DFT results

[r2SCAN] Au2NiAl in #123: E_form = -0.24 eV per atom
[r2SCAN] Pd6GeBi2 in #71: E_form = -0.26 eV per atom
[r2SCAN+rVV10] NaBaNbS4 in #14: E_form = -1.62 eV per atom
[r2SCAN+U] Li2CePuF8 in #82: E_form = -3.92 eV per atom
[r2SCAN] Sc6AsTe3Se2 in #12: E_form = -1.55 eV per atom
[r2SCAN+rVV10] CsDyZnSe3 in Cmcm: E_form = -1.67 eV per atom
[r2SCAN] MgSeF6 in #14: E_form = -2.44 eV per atom
[r2SCAN] Na4ZnP6O18·6H2O in #2: E_form = -1.85 eV per atom
[r2SCAN+rVV10] Rb2PaBr4Cl2 in #12: E_form = -2.05 eV per atom
[r2SCAN+U] NiAs2O6 in #162: E_form = -1.42 eV per atom
[r2SCAN] HfTi2 in #63: E_form = 0.04 eV per atom
[r2SCAN] La2Pd3AlGe4 in P-4m2: E_form = -0.84 eV per atom